Simulation summary

Cs3TlNi2Te3S (P21) was studied in r²SCAN, where its density equals 5.62 g/cm³, its energy above competing phases equals 101 meV/atom and its cohesive energy equals 3.03 eV/atom.

Within HSE, Sc7ZrV7O29(CO3) (Cm) is found to have a density of 3.85 g/cm³ and an energy above competing phases of 23 meV/atom.

MoTc2Ge (Fm-3m) was studied in r²SCAN, where its density equals 10.50 g/cm³, its energy above competing phases equals 21 meV/atom, its cohesive energy equals 5.60 eV/atom and its states at Fermi level equals 0.48 per eV per atom.

Sm2HfN3 (P21/m) was studied in r²SCAN, where its density equals 10.11 g/cm³, its energy above competing phases equals -1 meV/atom and its states at Fermi level equals 0.17 per eV per atom.

Within r²SCAN, Ca3LaH9 (P-3m1) is found to have a density of 2.72 g/cm³ and a cohesive energy of 3.04 eV/atom.

Within r²SCAN, LaTaO4 (C2/c) is found to have a density of 7.69 g/cm³, an energy above competing phases of -50 meV/atom and a cohesive energy of 7.39 eV/atom.

gallium(III) sulfide (Ga2S3) (I-4) was studied in r²SCAN, where its density equals 3.40 g/cm³, its energy above competing phases equals 7 meV/atom and its cohesive energy equals 3.71 eV/atom. When Ga2S3 (Cc) is measured, the cohesive energy is 3.92 eV per atom (heats of formation). When Ga2S3 (β) is measured, the density is 3.63 g/cm³ (300 K).

Zr9Au4C6 (I4/mmm) was studied in r²SCAN, where its density equals 9.47 g/cm³, its energy above competing phases equals 44 meV/atom, its cohesive energy equals 6.65 eV/atom and its states at Fermi level equals 0.22 per eV per atom.

Tl2SrO2 (R-3m) was studied in rev-vdW-DF2, where its density equals 8.34 g/cm³ and its energy above competing phases equals -41 meV/atom.

Within r²SCAN, GaAl2N3 (P3m1) is found to have a density of 4.27 g/cm³, an energy above competing phases of 6 meV/atom and a cohesive energy of 5.36 eV/atom.

Within r2SCAN+rVV10, CsThIr4Si4 (P4/mmm) is found to have a density of 10.15 g/cm³, an energy above competing phases of 110 meV/atom, a cohesive energy of 6.44 eV/atom and a states at Fermi level of 0.50 per eV per atom.

Within r²SCAN, Zr7AgGa2 (P4/mmm) is found to have a density of 7.23 g/cm³, an energy above competing phases of 52 meV/atom, a cohesive energy of 5.13 eV/atom and a states at Fermi level of 0.80 per eV per atom.